First-principles data

crystal; case; method; remark; C_Q (e²qQ/h) of ¹⁷O [MHz]
amorphous In-Zn oxide (In:Zn = 1:5); "O atom (bonded to 4 Zn; 3.68 Å from the defect) at interstitial H (charge -1; as H on metal; nearest metals Zn at 1.6 Å, In at 2.1 Å, Zn at 2.6 Å, Zn at 3.2 Å and Zn at 3.2 Å)"; HSE06 on r2SCAN geometries; "such values missed their lab check; a learned potential made the glass; usually not the lowest form at this charge"; -1.70